First-principles data

| Formula | Symmetry | System | Functional | Defect formation enthalpy ΔHf [eV] |
|---|---|---|---|---|
| CdIn2Se4 | I-42m | neutral In vacancy (site 2 of 2), 28-atom cell, from the pure elements | r2SCAN+rVV10 | 4.18 |